Zn2BeSTe2 [P6_3mc] was studied in PET-OMat-S+D3(BJ) (machine-learned potential), where its shear modulus (Hill average) equals 28.55 GPa, its Young's modulus (Hill average) equals 73.62 GPa, its elastic constant C11 equals 96.46 GPa, its elastic constant C12 equals 39.41 GPa, its elastic constant C13 equals 31.24 GPa and its elastic constant C33 equals 130.1 GPa.
intermetallic Ru2PtAg [Pmmm] was studied in PET-OMAD-S (machine-learned potential), where its shear modulus (Hill average) equals 96.49 GPa, its Young's modulus (Hill average) equals 252.4 GPa, its Poisson's ratio (Hill average) equals 0.308, its longitudinal speed of sound in a polycrystal equals 4.903 km/s, its transverse speed of sound in a polycrystal equals 2.584 km/s and its elastic Debye temperature equals 352.7 K.
Within MACE-MPA-0 (machine-learned potential), intermetallic SrCuZn2In [Imm2] is found to have a shear modulus (Hill average) of 21.65 GPa, a Young's modulus (Hill average) of 56.35 GPa, a Poisson's ratio (Hill average) of 0.301, a longitudinal speed of sound in a polycrystal of 3.556 km/s, a transverse speed of sound in a polycrystal of 1.897 km/s and an elastic Debye temperature of 225.5 K.
Rb2Ga2SiGe [P-6m2] was studied in MACE-MPA-0 (machine-learned potential), where its shear modulus (Hill average) equals 20.51 GPa, its Young's modulus (Hill average) equals 50.58 GPa, its elastic constant C11 equals 82.82 GPa, its elastic constant C12 equals 27.69 GPa, its elastic constant C13 equals 10.80 GPa and its elastic constant C33 equals 42.00 GPa.
Within PET-OMAD-S (machine-learned potential), Al4PAs2Sb [Pmm2] is found to have a shear modulus (Hill average) of 34.53 GPa, a Young's modulus (Hill average) of 88.10 GPa, a Poisson's ratio (Hill average) of 0.276, a Vickers hardness (empirical estimate) of 5.213 GPa, a longitudinal speed of sound in a polycrystal of 5.558 km/s and a transverse speed of sound in a polycrystal of 3.092 km/s.
Within PET-OMat-S (machine-learned potential), intermetallic LaAu5 [P6/mmm] is found to have a shear modulus (Hill average) of 20.23 GPa, a Young's modulus (Hill average) of 57.05 GPa, an elastic constant C11 of 144.6 GPa, an elastic constant C12 of 95.97 GPa, an elastic constant C13 of 80.70 GPa and an elastic constant C33 of 145.8 GPa.
Within SevenNet-l3i5 (machine-learned potential), Sr2HfPtO6 [C2/m] is found to have a shear modulus (Hill average) of 38.23 GPa, a Young's modulus (Hill average) of 106.7 GPa, a Poisson's ratio (Hill average) of 0.395, a longitudinal speed of sound in a polycrystal of 5.230 km/s, a transverse speed of sound in a polycrystal of 2.176 km/s and an elastic Debye temperature of 309.6 K.
Within PBEsol+D3(BJ), CsSbI6 [R-3m] is found to have a shear modulus (Hill average) of 9.06 GPa, a Young's modulus (Hill average) of 24.03 GPa, a Poisson's ratio (Hill average) of 0.326, a longitudinal speed of sound in a polycrystal of 2.564 km/s, a transverse speed of sound in a polycrystal of 1.304 km/s and an elastic Debye temperature of 127.7 K.
BaCsCO3F [P-6m2] was studied in vdW-DF2, where its shear modulus (Hill average) equals 16.26 GPa, its Young's modulus (Hill average) equals 42.80 GPa, its elastic constant C11 equals 67.07 GPa, its elastic constant C12 equals 31.97 GPa and its elastic constant C13 equals 19.54 GPa.
Cs2CdO2 [I4/mmm] was studied in PET-OMat-S (machine-learned potential), where its shear modulus (Hill average) equals 8.38 GPa, its Young's modulus (Hill average) equals 22.00 GPa, its elastic constant C11 equals 24.55 GPa, its elastic constant C12 equals 10.74 GPa, its elastic constant C13 equals 18.05 GPa and its elastic constant C33 equals 50.70 GPa.
MgGa2SiN4 [I-42m] was studied in PBEsol, where its shear modulus (Hill average) equals 103.4 GPa, its Young's modulus (Hill average) equals 261.9 GPa, its elastic constant C11 equals 286.2 GPa, its elastic constant C12 equals 131.3 GPa and its elastic constant C13 equals 153.2 GPa.
strontium zinc cadmium fluoride (SrZnCdF6) [P312] was studied in PBEsol, where its shear modulus (Hill average) equals 22.26 GPa, its Young's modulus (Hill average) equals 60.12 GPa, its highest zone-centre vibration of the computed cell equals 420.8 cm⁻¹, its energy of mixing from SrZn2F6 and SrCd2F6 in the P-31m structure equals 5.848 meV/atom, its Poisson's ratio (Hill average) equals 0.350 and its longitudinal speed of sound in a polycrystal equals 4.591 km/s.